Computed values

[r²SCAN with HSE06 band edges] W2B/SiGe(110) metal-semiconductor junction (remark: this method failed its lab check): electron barrier = 0.63 eV, hole barrier = 0.41 eV
[r²SCAN+rVV10 with HSE06 band edges] Rh(111)–1L-PtTe2 interface (remark: this method failed a lab check: a barrier's change between two contacts, against spectra): electron barrier = 1.062 eV, hole barrier = -0.411 eV